First-principles data

When formation of the O⁺ fragment ion from gaseous Si(O)H2⁺ by neutral loss of SiH2 is calculated with ωB97M-V//ωB97X-D3(BJ) (remark: not checked against measurements; the ion is at best metastable), the 0 K dissociation energy is 9.54 eV.
We ran transition-state theory on r²SCAN+rVV10 on the reaction O-H* + Hf(MeCp)2Me(OMe) → O-Hf(MeCp)2Me* + MeOH (Hf(MeCp)2Me(OMe) = methoxo(methyl)bis(methylcyclopentadienyl)hafnium) at a full inhibitor layer of bis(dimethylamino)dimethylsilane (bound by SiMe2(NMe2)2 + H* → SiC4H12N* + C2H7N; 1.7 per nm²) on a-HfO2 with a surface OH coverage of 6.7 per nm² (A = 1.19 nm², P = 10 Pa) (remark: not checked against measurements; a surface atom is drawn up, over an unknown barrier; from a constrained structure, not a true saddle; one patch of a glass that a learned potential made; with estimated vibrations) and found that its Arrhenius activation energy of the reaction from the adsorbed state at 250 °C is 1.89 eV, its log10 of the pre-exponential factor for the reaction from the adsorbed state in s⁻¹ at 250 °C is 10.8, its log10(k/s⁻¹) from the adsorbed state at 250 °C is -7.4 and its log10 of the probability of reaction per gas-surface collision at 250 °C is -20.6.